Calculated properties

When Ag₂Cu₂PF [P4mm, tetragonal] (under 5 GPa) is calculated with AM05, the computed band gap is 0.00 eV. We ran r²SCAN on Ni₄TiSiO₈ [F-43m, cubic] and found that its volume per atom is 9.8 Å3/atom.